Computed values

Calculations on the band of the antisymmetric N-C stretch of CH3 bonded to N (mixed with the rock of CH3 bonded to N; the 3rd highest in wavenumber of 3 such; one mode per cell) at the reacting site after the step Hf-O-H* + SiH(NMe2)3 → Hf-O-SiH(NMe2)2* + HNMe2 (earlier: HfCl4 binds at O-H and loses Cl as HCl, then H2O replaces the grafted group's Cl with OH, releasing HCl (three times)) on hydroxylated α-cristobalite SiO2(101) (single silanols, 4.9 OH/nm²) (slab model with a cell area of 1.6 nm²) with DFT (PBEsol) (remark: not checked against measurements; the product may have lower forms) yield an IIR per cell (E ⊥ surface) of 8.5 km/mol.